At the r²SCAN+rVV10 level, a surface O atom (bonded to Si, and to Si of the adsorbate; 0.3 Å below the adsorbate-free surface's top heavy atom) beside the adsorbed product of the step O-SiH3* + N2H4 → O-SiH2(NHNH2)* + H2 (earlier: SiH3(NiPr2) binds at O-H and loses NiPr2 as HNiPr2) on α-cristobalite SiO2 (101) with silanol number α_OH = 4.9 nm⁻² (single silanols) (coverage 0.61 per nm²) (remark: the product may have lower forms) shows an O-Si bond distance of 1.60 angstrom and a d(O–Si_ads) of 1.63 angstrom. At the HSE06 level, a complex of yttrium at the hafnium position and tantalum at the hafnium position in HfO2 (space group Pca2_1) (charge +1, spin 1/2, about C1 symmetry, nucleus: O with 3 Hf at 2.09 to 2.17 Å and 1 Y at 3.04 Å, 2.7 Å from the atom with the most spin) (remark: the electron may be partly the host's own) shows a ¹⁷O A-tensor eigenvalue of smallest magnitude of 0.35 MHz, a ¹⁷O HFC principal value A_ii (second largest in magnitude) of 0.60 MHz, a ¹⁷O A-tensor eigenvalue of largest magnitude of -24.0 MHz and a core correction A_1c to the ¹⁷O Fermi-contact hyperfine coupling of 6.80 MHz.